Simulation summary

Fe3 Sn1, film with its surfaces parallel to the (0001) planes, ≈8 Å thick, Sn → Re substitution at the outermost Sn sites by r²SCAN (remark: doubtful) -> density of states within about 0.2 eV of the Fermi level 1.030 states/eV per atom, spin polarisation near the Fermi level -23.40 %, largest spin moment on one atom 2.727 μB
ordered Ta0.5Nb0.5C (P4/mmm), (110) slab, 6.7 Å thick film by optB88-vdW -> density of states within about 0.2 eV of the Fermi level 0.420 states/eV per atom
niobium disilicide (NbSi2), film with its surfaces parallel to the (0001) planes, ≈13 Å thick, Nb → Hf substitution at the outermost Nb sites by LDA -> density of states within about 0.2 eV of the Fermi level 0.576 states/eV per atom
rock-salt cadmium monoxide, (001) slab, 4.7 Å thick film by LDA -> density of states within about 0.2 eV of the Fermi level 0.132 states/eV per atom
B1 germanium carbide, (001) slab, 19.5 Å thick film by r²SCAN+D3(BJ) -> density of states within about 0.2 eV of the Fermi level 0.359 states/eV per atom
Al1 Mn2 Ta1 (Fm-3m), (110) slab, 8.4 Å thick film by LDA -> density of states within about 0.2 eV of the Fermi level 1.003 states/eV per atom, spin polarisation near the Fermi level -41.26 %, largest spin moment on one atom 2.206 μB
nickel disilicide (NiSi2), film with its surfaces parallel to the (111) planes, ≈9 Å thick, Si → W substitution at the outermost Si sites by LDA -> density of states within about 0.2 eV of the Fermi level 1.008 states/eV per atom, largest spin moment on one atom 0.000 μB
Hf1 S1 Te1 (P3m1) by PBE+rVV10L -> density of states within about 0.2 eV of the Fermi level 0.230 states/eV per atom, mean Fermi velocity 3.913 10⁵ m/s
Au3CuIn2 (P4mm), (110) surface, 7.5 Å film by WC -> density of states within about 0.2 eV of the Fermi level 0.390 states/eV per atom
C3 Ge5 Si2 (R3m) by LDA -> density of states within about 0.2 eV of the Fermi level 0.177 states/eV per atom
NiB (Cmcm), (001) surface, 5.9 Å film by PBE -> density of states within about 0.2 eV of the Fermi level 0.322 states/eV per atom
Ba3Al2Si2 (Immm), (010) surface, 12.5 Å film by PBEsol -> density of states within about 0.2 eV of the Fermi level 0.697 states/eV per atom
TiNbGe4 (F222) by PBE -> density of states within about 0.2 eV of the Fermi level 0.330 states/eV per atom
ordered PtGe0.5Si0.5, film with its surfaces parallel to the (001) planes, thickness t ≈ 11 Å (ordered-cell indices), Sn substitution at the outermost Si sites by vdW-DF-C09 -> density of states within about 0.2 eV of the Fermi level 0.254 states/eV per atom
Pt3Zn, (111) film, about 9 Å thick, with Ga for the outermost Zn by WC -> density of states within about 0.2 eV of the Fermi level 0.853 states/eV per atom
As1 I1 Ni2 (P-6m2) by PBEsol -> density of states within about 0.2 eV of the Fermi level 0.678 states/eV per atom, mean Fermi velocity 3.695 10⁵ m/s
B27 iron monoboride, (001) slab, 9.9 Å thick film by rev-vdW-DF2 -> density of states within about 0.2 eV of the Fermi level 0.705 states/eV per atom, spin polarisation near the Fermi level -52.25 %, largest spin moment on one atom 1.988 μB
In (P63/mmc) by PBE+rVV10L -> density of states within about 0.2 eV of the Fermi level 0.451 states/eV per atom, mean Fermi velocity 10.58 10⁵ m/s
Mo3B2 (P4/mbm) by LDA -> density of states within about 0.2 eV of the Fermi level 0.545 states/eV per atom
ordered MoS0.25Te1.75 (Pm), 2D slab, 2L by optB86b-vdW -> density of states within about 0.2 eV of the Fermi level 0.327 states/eV per atom
Co2 Fe3 (R-3m) by BLYP -> density of states within about 0.2 eV of the Fermi level 0.767 states/eV per atom, spin polarisation near the Fermi level -60.12 %, largest spin moment on one atom 2.630 μB
MoRu3 (P63/mmc) by r²SCAN -> density of states within about 0.2 eV of the Fermi level 0.941 states/eV per atom
Co1 Ni2 Si6 (Immm), (110) slab, 6.2 Å thick film by PBEsol -> density of states within about 0.2 eV of the Fermi level 0.170 states/eV per atom
C54 TiSi2 (Fddd), (010) surface, 10.2 Å film by BLYP -> density of states within about 0.2 eV of the Fermi level 0.570 states/eV per atom